DFT results

r2SCAN+rVV10 predicts that the reaction ZnEt2 → ZnEt* + Et* (dissociative adsorption) on Rh(111) clean surface (0.99 nm² cell) (remark: not checked against measurements; r2SCAN+rVV10's magnetism here may be an artefact) has a reaction energy (from the separated reactants to the product) of -2.52 eV and a reaction energy (from the separated reactants to the product, at the best site found) of -2.62 eV. r²SCAN gives C on the N site in wurtzite aluminium nitride (net spin 0 μB at charge +3 and 1 μB at charge +2) (remark: one charge is never the lowest (negative U); the spin is unsure; one charge would lose its carrier to a band; such values missed their lab check) a relaxation energy (charge +3, from the geometry of charge +2) of 1.00 eV, a Huang Rhys factor (charge +3, from the geometry of charge +2) of 19, an effective phonon energy (charge +3, along the +3/+2 configuration coordinate) of 47 meV, a relaxation energy (charge +2, from the geometry of charge +3) of 1.33 eV, a Huang Rhys factor (charge +2, from the geometry of charge +3) of 26 and an effective phonon energy (charge +2, along the +3/+2 configuration coordinate) of 47 meV. LC-ωPBE-D3(BJ)/SMD//B3LYP-D4 gives the aqueous cleavage of the Si-N bond of Si(NH2)3-NHBH2 (a cluster model of SiBN) by HF with H3O⁺ (3 further explicit waters, etchant at 1 mol/L, its parts already together, associative path) (remark: this method missed its lab check; in ωB97M-V/SMD it lies below a neighboring minimum, so is no barrier from that side) a Gibbs energy of the second transition state relative to the separated reactants (H transfer, 25 °C) of -55.7 kJ/mol. r²SCAN gives Cl on the O site adjacent to Ge on the Zr site in m-zirconium(IV) oxide (charge +1, on the O site with 3 Zr at 2.05 to 2.16 Å, atom: O with 1 Ge at 1.83 Å and 3 Zr at 2.13 to 2.30 Å, 1.8 Å from the defect) a Bader charge of O (ground state) of -1.35 e and a change in the Bader charge of O (from the perfect crystal) of 0.01 e. HSE gives Ir on the Ga site in monoclinic InGaZnO4 (indium gallium zinc oxide) in P2/m, #10 (Ga and Zn ordered in rows, charge +3, spin 1/2, about Cs symmetry, nucleus: O with 1 Ir at 1.79 Å, 1 Ga at 2.10 Å and 1 Zn at 2.22 Å, 1.79 Å from the atom with the most spin, mean of 2 alike) a net p spin on the atom (in its PAW sphere) of 0.121 electrons. GGA-PBEsol gives an α-In2Se3-type monolayer of In2Se3 (at +1% biaxial strain, relaxed from a polar start, fourfold metal below and sixfold above) (remark: not checked against measurements) a valence band maximum relative to the vacuum above of -6.390 eV and a conduction band minimum relative to the vacuum above of -5.625 eV. scalar-relativistic PBE0 predicts that the Cu + Ga system (two neutral atoms in free space) (lowest electronic state found, relative to the separate atoms) (remark: not checked against measurements) has an interaction energy (2 Å apart) of -1.405 eV. r2SCAN+rVV10 gives polar orthorhombic Hf0.5Zr0.5O2 (space group 29) with cation-site Yb at 12.5% and compensating O vacancies on 3.12% of the O sublattice (stress-free, one quasi-random Hf14Zr14Yb4O62 cell, lowest unconstrained path found for polarization reversal in 32 formula units) (remark: not checked against measurements) a switching barrier of 38.0 meV per formula unit.